Calculated properties

Al2MgN4Si (110) surface (I-42m) by r²SCAN => surface formation energy 2.4 J m-2
SrSi7P10 (P1), (001) surface by r²SCAN (remark: may be polar) => surface formation energy 0.8 J m-2